crystal & symmetry & system & method & remark & result \\
\hline
ZrMo$_{3}$Fe$_{3}$Si$_{6}$ & #35 & under an applied pressure of 5 GPa & DFT-PBE & not the ground state & density of electronic states g(E) within roughly 0.4 eV on either side of the Fermi level 0.647 states/eV per atom; spin polarisation in the vicinity of the Fermi level -11.81 %; highest spin moment of any atom 1.927 μ_B \\
InGa2N3 & Cm & -2% uniaxial strain along [010] & PW91 & - & average volume per atom 13.1 A^3/atom \\
Mg$_{2}$PCl & #187 & - & DFT-PBEsol & - & average volume per atom 22.4 A^3/atom \\
ordered W$_{0.5}$Mo$_{0.5}$N & #156 & - & PET-OMAD-S (machine-learned potential) & - & average volume per atom 11.5 A^3/atom \\
TaRe$_{2}$ & #139 & - & DFT (LDA) & - & E$_{form}$ -0.06 eV per atom \\
GeSi2O6 & C2 & +1.2% uniaxial strain along [100] & PET-OMat-S (machine-learned potential) & - & average volume per atom 13.8 A^3/atom \\
PtBiSb & #146 & - & DFT (LDA) & - & calculated band gap 0.00 eV \\
InAlSe$_{3}$ & #194 & in the InAlS$_{3}$ lattice & DFT-PBE & - & calculated band gap 0.64 eV \\